Calculated properties

formula & space group & case & functional & remark & substitution energy [eV] \\
\hline
CsCaCl$_3$ & #65 & substitutional lutetium on the calcium site ($\mathrm{Lu_{Ca}}$), -1.5% biaxial strain in the (110) plane (indexed on the ordered cell), 1 in 6 & PET-OMat-S (machine-learned potential) & - & 1.15 \\
Hf$_2$TiC$_3$ & #139 & substitutional boron on the carbon site ($\mathrm{B_{C}}$) (next to 5 Hf and 1 Ti), 1 out of 15 & r2SCAN+D3(BJ) & - & 1.47 \\
tetragonal Mn$_2$As & #129 & substitutional germanium on the arsenic site ($\mathrm{Ge_{As}}$), 1 out of 8 & DFT (PBE) & - & 0.28 \\
HfSiTe & #129 & substitutional selenium on the tellurium site ($\mathrm{Se_{Te}}$), 1 out of 8 & r2SCAN+D3(BJ) & - & -0.89 \\
CaMg$_3$H$_8$ & #71 & substitutional gallium on the magnesium site ($\mathrm{Ga_{Mg}}$) (site 1 of 2), 1 out of 6 & SevenNet-0 (machine-learned potential) & - & 1.47 \\
Li$_2$ZnSnSe$_4$ & #82 & substitutional iron on the zinc site ($\mathrm{Fe_{Zn}}$), 1 out of 4 & MACE-MPA-0 (machine-learned potential) & - & 1.39 \\
ScAlIn2N4 & P2/m & Cd substituting for In (site 2 of 2), under -1% of biaxial strain in the (001) plane (on the ordered crystal's own axes), 1 in 8 & r2SCAN meta-GGA & - & 2.02 \\
ordered Ge$_{0.75}$Si$_{0.25}$ & #31 & substitutional boron on the silicon site ($\mathrm{B_{Si}}$), 1 out of 8 & PET-OMAD-S (machine-learned potential) & - & 0.57 \\
Pd$_2$Si & #157 & substitutional zinc on the silicon site ($\mathrm{Zn_{Si}}$) (site 2 of 2), 1 out of 9 & r2SCAN+rVV10 & doubtful: it includes the strain energy of another functional's geometry & 1.28 \\
CuMnSb & #119 & substitutional cadmium on the antimony site ($\mathrm{Cd_{Sb}}$), 1 out of 8 & DFT (PBEsol) & - & 0.82 \\
Al$_4$PAsSb$_2$ & #160 & substitutional germanium on the phosphorus site ($\mathrm{Ge_{P}}$), 1 out of 4 & DFT (PBE) & - & 1.40 \\
ordered Ge$_{0.5}$Si$_{4.5}$C & #6 & substitutional phosphorus on the silicon site ($\mathrm{P_{Si}}$) (site 3 of 9), 1 out of 18 & DFT-LDA & doubtful: it includes the strain energy of another functional's geometry & 0.85 \\